| Formula | Space group | System | Method | Result |
|---|---|---|---|---|
| SrCa₂SiCl₂ | Immm | - | rVV10 | DOS near EF (about ±0.2 eV) 0.092 states/eV per atom; VRH shear modulus G 18.14 GPa; modulus of elasticity (Hill average) 45.26 GPa; Poisson's ratio (Voigt–Reuss–Hill average) 0.248; longitudinal sound velocity vl (polycrystalline) 4.516 km/s; polycrystalline transverse sound velocity 2.615 km/s |
| MgZrZn₂ | P4/mmm | - | vdW-DF-cx | DOS near EF (about ±0.2 eV) 0.522 states/eV per atom; average Fermi velocity 5.066 10⁵ m/s |
| Ta2PtTi3 | R-3m | - | GGA-PBEsol | DOS near EF (about ±0.2 eV) 0.680 states/eV per atom; VRH shear modulus G 86.10 GPa; modulus of elasticity (Hill average) 223.6 GPa; C11 263.9 GPa; C12 104.9 GPa; C13 156.7 GPa |
| ZrTi2S3Se3 | P3m1 | - | r²SCAN | DOS near EF (about ±0.2 eV) 0.134 states/eV per atom |
| W₄C₂SiGe | P6̄m2 | - | HSE | DOS near EF (about ±0.2 eV) 0.398 states/eV per atom; VRH shear modulus G 90.61 GPa; modulus of elasticity (Hill average) 244.3 GPa; C11 370.0 GPa; C12 187.3 GPa; C13 229.2 GPa |
| HfNi2Si2 | I4/mmm | at 20 GPa | r2SCAN+rVV10 | DOS near EF (about ±0.2 eV) 0.495 states/eV per atom |
| SrCo₂Sn₂ | I4/mmm | - | GGA-PBEsol | DOS near EF (about ±0.2 eV) 0.761 states/eV per atom; VRH shear modulus G 34.78 GPa; modulus of elasticity (Hill average) 90.91 GPa; C11 124.6 GPa; C12 48.39 GPa; C13 62.47 GPa |
| SrMg2La | P4/mmm | - | WC+SOC | DOS near EF (about ±0.2 eV) 0.929 states/eV per atom |
| β-zirconium monosilicide | Cmcm | uniaxial [010] strain of -1.2% | HLE17 | DOS near EF (about ±0.2 eV) 0.309 states/eV per atom |
| TiZn₃ | P4/mmm | - | vdW-DF3-opt2 | DOS near EF (about ±0.2 eV) 0.530 states/eV per atom |
| HfTiPd | P4/nmm | - | vdW-DF3-opt2 | DOS near EF (about ±0.2 eV) 0.675 states/eV per atom |
| MoRu₃ | P6₃/mmc | - | DFT-LDA | DOS near EF (about ±0.2 eV) 0.924 states/eV per atom |